{"formula": "ordered Sn0.25Si0.75", "sg": "Cmcm", "xc": "r2SCAN meta-GGA", "ρ_calc [g cm⁻³]": 3.600, "nearest-neighbor distance averaged over all atoms [Å]": 2.402, "lattice parameter a [Å]": 8.095, "unit cell dimension b [Å]": 11.47, "c [Å]": 4.031, "mean bond length between the Sn site and its 4 nearest neighbours [Å]": 2.583}
{"formula": "Hf3ZrO8", "sg": "Amm2", "case": "-1.6% uniaxial strain along [100]", "xc": "GGA-PBE", "calculated minimum direct energy gap [eV]": 4.466}
{"formula": "titanium arsenide", "sg": "Fm-3m", "xc": "r2SCAN meta-GGA", "compression modulus [GPa]": 125}
{"formula": "CuAu-ordered AlGaAs2", "sg": "P-4m2", "case": "-0.5% uniaxial strain along [100]", "xc": "r2SCAN meta-GGA", "calculated minimum direct energy gap [eV]": 1.537}
{"formula": "Sr2CoMnO5", "sg": "P4/mmm", "case": "+2.4% uniaxial strain along [001], other dimensions held", "xc": "BLYP", "density of states within about 0.2 eV of the Fermi energy [states/eV per atom]": 0.658, "spin polarization ratio near the Fermi energy [%]": -74.25, "maximum spin magnetic moment on a single atom [μB]": 2.956}
{"formula": "InNO3", "sg": "R3m", "case": "on the lattice of AgNO3", "xc": "GGA-PBEsol", "nearest-neighbor distance averaged over all atoms [Å]": 1.531, "mean bond length between the In site and its 6 nearest neighbours [Å]": 2.636}
{"formula": "BInP2", "sg": "P-4m2", "xc": "MS2", "formation enthalpy [eV/atom]": 0.0}
{"formula": "arsenic trisulfide", "sg": "C2/m", "expt.": "As2S3 (phase not stated): smallest direct gap = 2.9 eV (single crystal, optical absorption and reflectivity)", "xc": "PBE+D3(BJ)", "calculated minimum direct energy gap [eV]": 1.019}